Simulation summary

CsFe2S3 (space group C2/m), neutral vacant Cs site, 24-atom cell; PBEsol+DMFT; long-time d-shell moment in the paramagnet (maximum over sites): 0.955 μ_B; largest equal-time local magnetic moment of any d shell: 2.076 μ_B
LaMoCuAl5 (space group C2); MGGAC; DOS near EF (about ±0.4 eV): 0.449 states/eV per atom
Ca2Pd4InSn (space group P-3m1), neutral Sn vacancy, 32-atom cell; r2SCAN; avg. 1NN radial relaxation around the defect (+ outward, − inward): 0.063 angstrom; greatest distance moved by any host atom: 0.130 angstrom
Y4Pd2Ag (space group R-3m), (10-11) surface, 4.2 Å film; HISS (remark: doubtful: it includes the strain energy of another functional's geometry); specific surface energy: 1.00 J/m2
SrAu6Si (space group R-3m), (10-10) slab, 5.8 Å film; PBEsol; vacuum work function: 4.42 eV
La2Au3Al4Ge (space group P-4m2), neutral Ge interstitial, 30-atom cell, from the pure elements; MACE-MPA-0 (machine-learned potential); E_f: 2.07 eV
Y2Sc5N7 (space group C2/m); PBEsol; incompressibility: 195 GPa
AgBi2Se3Cl (space group P21/m), (010) surface, 8.2 Å film; HISS (remark: doubtful: it includes the strain energy of another functional's geometry); specific surface energy: 0.29 J/m2